## Al3AuY3Si2 (P-62m), (10-10) face, 17.9 Å slab
PBEsol results
density of states within about 0.2 eV of the Fermi level: 0.435 states/eV per atom

## ScCo2BSi (I4mm), (100) surface, 3.6 Å film
vdW-DF2 results
remark: doubtful: it includes the strain energy of another functional's geometry
surface energy: 2.02 J/m²

## Rh2ZnGe (P4/mmm)
HSE06 results
remark: doubtful: it includes the strain energy of another functional's geometry
formation energy: -0.67 eV per atom

## Al2Ni2Ru3Ti3 (Amm2), (010) face, 8.3 Å slab
r2SCAN results
density of states within about 0.2 eV of the Fermi level: 0.675 states/eV per atom

## SnGe8C (Cm)
r2SCAN+SOC results
density of states within about 0.4 eV of the Fermi level: 0.077 states/eV per atom

## NiCoFeMn (I-4m2), (100) face, 6.9 Å slab
PBEsol results
remark: doubtful
work function: 4.72 eV

## BaTi2Nb2O6 (P4/mmm)
BEEF-vdW results
theoretical gap between filled and empty levels: 0.000 eV

## NbSrO3 (I4/mcm), (100) face, 11.3 Å slab
r2SCAN results
surface energy: 1.45 J/m²